Computed values

Task: estimate the r2SCAN meta-GGA result for tetragonal LaMgGe (P4/nmm, No. 129).
Answer: real permittivity ε′ at 633 nm 17 and imaginary permittivity ε″ at 633 nm 23

Task: estimate the r2SCAN meta-GGA result for rhombohedral YRh2Pt (R-3m, No. 166).
Answer: real permittivity ε′ at 633 nm -8.6 and imaginary permittivity ε″ at 633 nm 27

Task: estimate the r2SCAN meta-GGA result for cubic LaIrSi (P2_13, No. 198).
Answer: real permittivity ε′ at 633 nm 1.7 and imaginary permittivity ε″ at 633 nm 19

Q: What does r2SCAN meta-GGA give for rhombohedral AgGa6Al12 (R-3, No. 148)?
A: The real permittivity ε′ at 633 nm is -49 and the imaginary permittivity ε″ at 633 nm is 27.

Q: What does r2SCAN meta-GGA give for MgNiB4 (Cmmm)?
A: The real permittivity ε′ at 633 nm is 7.9 and the imaginary permittivity ε″ at 633 nm is 12.

Task: estimate the r2SCAN meta-GGA result for hexagonal ScNi2In (P6_3/mmc, No. 194).
Answer: real permittivity ε′ at 633 nm 2.4 and imaginary permittivity ε″ at 633 nm 17

Task: estimate the r2SCAN meta-GGA result for tetragonal YGa5Al (P4/mmm, No. 123).
Answer: real permittivity ε′ at 633 nm -24 and imaginary permittivity ε″ at 633 nm 22

Q: What does r2SCAN meta-GGA give for tetragonal SrTi2Pt2 (I4/mmm, No. 139)?
A: The real permittivity ε′ at 633 nm is 0.95 and the imaginary permittivity ε″ at 633 nm is 17.

Q: What does r2SCAN meta-GGA give for monoclinic Mg8Ni2In (C2/m, No. 12)?
A: The real permittivity ε′ at 633 nm is -18 and the imaginary permittivity ε″ at 633 nm is 27.

Task: estimate the r2SCAN meta-GGA result for hexagonal Mn4ZnInC2 (P-6m2, No. 187).
Answer: real permittivity ε′ at 633 nm 4.4 and imaginary permittivity ε″ at 633 nm 21

Q: What does r2SCAN meta-GGA give for orthorhombic La2Mg4PdPt (Amm2, No. 38)?
A: The real permittivity ε′ at 633 nm is -7.0 and the imaginary permittivity ε″ at 633 nm is 22.

Task: estimate the r²SCAN+rVV10 result for tetragonal CsTl6Bi2 (P4/mmm, No. 123).
Answer: real permittivity ε′ at 633 nm -4.2 and imaginary permittivity ε″ at 633 nm 25

Q: What does r2SCAN meta-GGA give for Cr2Ni9Sn (P4/mmm)?
A: The real permittivity ε′ at 633 nm is -12 and the imaginary permittivity ε″ at 633 nm is 29.

Task: estimate the r2SCAN meta-GGA result for trigonal Fe5Si (P-3m1, No. 164).
Answer: real permittivity ε′ at 633 nm -6.9 and imaginary permittivity ε″ at 633 nm 18

Q: What does r2SCAN meta-GGA give for MgHfZr (P4/nmm)?
A: The real permittivity ε′ at 633 nm is -6.7 and the imaginary permittivity ε″ at 633 nm is 26.

Task: estimate the r2SCAN meta-GGA result for Ca2Pt4ZnGe3 (P-4m2).
Answer: real permittivity ε′ at 633 nm -9.9 and imaginary permittivity ε″ at 633 nm 13

Q: What does r2SCAN meta-GGA give for Pt3CuZn4 (I4/mmm)?
A: The real permittivity ε′ at 633 nm is -9.0 and the imaginary permittivity ε″ at 633 nm is 12.

Task: estimate the r2SCAN meta-GGA result for tetragonal TiFeRh4Zn2 (P4/mmm, No. 123).
Answer: real permittivity ε′ at 633 nm 9.3 and imaginary permittivity ε″ at 633 nm 28

Q: What does r2SCAN meta-GGA give for trigonal LiRh3Si2 (P-3m1, No. 164)?
A: The real permittivity ε′ at 633 nm is 3.6 and the imaginary permittivity ε″ at 633 nm is 14.

Task: estimate the r2SCAN meta-GGA result for tetragonal Pd7Ga2Sn (I4/mmm, No. 139).
Answer: real permittivity ε′ at 633 nm -5.5 and imaginary permittivity ε″ at 633 nm 18

Task: estimate the r2SCAN meta-GGA result for trigonal Ca2Au6Ge (P-3m1, No. 164).
Answer: real permittivity ε′ at 633 nm -14 and imaginary permittivity ε″ at 633 nm 20

Task: estimate the r2SCAN meta-GGA result for trigonal La2Pd4AlSn (P-3m1, No. 164).
Answer: real permittivity ε′ at 633 nm -2.1 and imaginary permittivity ε″ at 633 nm 8.6

Q: What does r2SCAN meta-GGA give for orthorhombic BaRh3BAs (Cmcm, No. 63)?
A: The real permittivity ε′ at 633 nm is 5.1 and the imaginary permittivity ε″ at 633 nm is 21.

Task: estimate the r2SCAN meta-GGA result for Ba3CaPt (Pm-3m).
Answer: real permittivity ε′ at 633 nm -6.4 and imaginary permittivity ε″ at 633 nm 6.3

Task: estimate the r2SCAN meta-GGA result for hexagonal La3NiAl5 (P-62m, No. 189).
Answer: real permittivity ε′ at 633 nm 2.5 and imaginary permittivity ε″ at 633 nm 26

Q: What does r²SCAN+rVV10 give for tetragonal BaVP (P4/nmm, No. 129)?
A: The real permittivity ε′ at 633 nm is 3.5 and the imaginary permittivity ε″ at 633 nm is 11.

Task: estimate the r2SCAN meta-GGA result for tetragonal Y2ScIn3 (P4/mmm, No. 123).
Answer: real permittivity ε′ at 633 nm -3.5 and imaginary permittivity ε″ at 633 nm 23

Q: What does r2SCAN meta-GGA give for monoclinic NiAu5Ga4 (C2/m, No. 12)?
A: The real permittivity ε′ at 633 nm is -12 and the imaginary permittivity ε″ at 633 nm is 19.

Q: What does r2SCAN meta-GGA give for Rh3VS4 (P-43m)?
A: The real permittivity ε′ at 633 nm is -2.5 and the imaginary permittivity ε″ at 633 nm is 9.0.

Task: estimate the r2SCAN meta-GGA result for Cu3AlTe4 (P-43m).
Answer: real permittivity ε′ at 633 nm 1.7 and imaginary permittivity ε″ at 633 nm 0.90

Task: estimate the r2SCAN meta-GGA result for tetragonal YMg4Ag2 (P4_2/mnm, No. 136).
Answer: real permittivity ε′ at 633 nm -17 and imaginary permittivity ε″ at 633 nm 16

Q: What does r2SCAN meta-GGA give for tetragonal La2Pd2Au (P4/mbm, No. 127)?
A: The real permittivity ε′ at 633 nm is -2.9 and the imaginary permittivity ε″ at 633 nm is 12.